G-type lanthanum disilicate, La–Si antisite pair, charge: 0 / r²SCAN (remark: ends as another defect, in which an exchanged atom lies far from the site that it was given) / energy cost of swapping two nearby atoms: 4.52 eV
Chevrel-phase LaMo6Se8, La–Mo antisite pair, charge: 0 / r²SCAN (remark: ends as another defect, in which an exchanged atom lies far from the site that it was given) / energy cost of swapping two nearby atoms: 4.71 eV
pyrochlore Mn2Sc2O7, Mn–Sc antisite pair, charge: 0 / r2SCAN+U / energy cost of swapping two nearby atoms: 3.30 eV
2H Cu3Al martensite, Al–Cu antisite pair, charge: 0 / r²SCAN / energy cost of swapping two nearby atoms: 0.52 eV
Ba2Pt [R-3m], Ba–Pt antisite pair, charge: 0 / r2SCAN+rVV10 / energy cost of swapping two nearby atoms: 4.87 eV
CuZnTi(PO4)3 [R3c], Cu and Ti on each other's sites, charge: 0 / r²SCAN / energy cost of swapping two nearby atoms: 0.15 eV
Ti8CN7 [Fm-3m], C–N antisite pair, charge: 0 / r²SCAN / energy cost of swapping two nearby atoms: 0.02 eV
D011 nickel trialuminide, Al–Ni antisite pair, charge: 0 / r²SCAN / energy cost of swapping two nearby atoms: 2.29 eV
pentaniobium trisilicide (Nb5Si3) [P6_3/mcm], Nb–Si antisite pair, charge: 0 / r²SCAN (remark: ends as another defect, in which an exchanged atom lies far from the site that it was given) / energy cost of swapping two nearby atoms: 3.53 eV
Zr2Zn [I4/mmm], Zn–Zr antisite pair, charge: 0 / r²SCAN / energy cost of swapping two nearby atoms: 1.15 eV
LiNbO3-type ZnGeO3 [R3c], Ge and Zn on each other's sites, charge: 0 / r²SCAN / energy cost of swapping two nearby atoms: 0.33 eV
NaCuTe [P4/nmm], Cu–Na antisite pair, charge: 0 / r²SCAN (remark: ends as another defect, in which an exchanged atom lies far from the site that it was given) / energy cost of swapping two nearby atoms: 1.08 eV